WMo₈ (I4/mmm) (under biaxial strain of +1.2% in the (100) plane) was studied in DFT-PBEsol (remark: without LO-TO splitting), where its top zone-centre optical mode equals 258 cm⁻¹.

Within DFT (LDA), Sr₄AsBiO (I4mm) is found to have an atomic volume of 28 Å³/atom.

Sr₂MgS₃ (P-3m1) (at the lattice parameters of Ca₂MgS₃) was studied in hybrid DFT (HSE06), where its computed energy band gap equals 3.0 eV.

Hf₂Ta₃Pt (R-3m) was studied in MS2, where its average DOS within approximately ±0.2 eV of the Fermi level equals 0.707 states/eV per atom.

half-Heusler ZrPtPb (at the lattice parameters of ZrPtSn) was studied in hybrid DFT (HSE06), where its computed energy band gap equals 1.2 eV.

Within DFT (LDA), 4H-SiC (P63mc) (-1% biaxial strain in the (11-20) plane) is found to have a computed energy band gap of 2.1 eV. In experiments on unstrained SiC (4H, P63mc), the band gap is 3.2 eV (indirect).

Within DFT (r2SCAN), Ti₂V₃Mn (R-3m) is found to have an average DOS within approximately ±0.2 eV of the Fermi level of 1.196 states/eV per atom.

CdZn4S5 (R3m) was studied in PET-OMAD-S (machine-learned potential) (remark: without LO-TO splitting), where its top zone-centre optical mode equals 349 cm⁻¹.

Al₂SnSe (I-42d) was studied in DFT (r2SCAN), where its lattice parameter a equals 5.968 Å, its unit-cell edge length c equals 12.09 Å, its density equals 3.882 g/cc, its ⟨dNN⟩ equals 2.580 Å, its distance from selenium to the closest atom in its first coordination shell equals 2.565 Å and its maximum first-shell Se–neighbour separation r_max equals 2.565 Å.

MnCo5 (P-62m) was studied in PBEsol+SOC (remark: doubtful), where its average DOS within approximately ±0.2 eV of the Fermi level equals 1.211 states/eV per atom, its max. atomic spin moment ms equals 2.017 μB and its largest single-atom μ_orb (magnitude) equals 0.049 μB.

BaIr2Sn2 (I4/mmm) was studied in hybrid DFT (HSE06), where its enthalpy of formation equals -0.5 eV atom⁻¹.

Within AM05+SOC, Mg4TiAg (P4/mmm) (on the lattice of Mg4ScAg) is found to have an average DOS within approximately ±0.2 eV of the Fermi level of 0.705 states/eV per atom.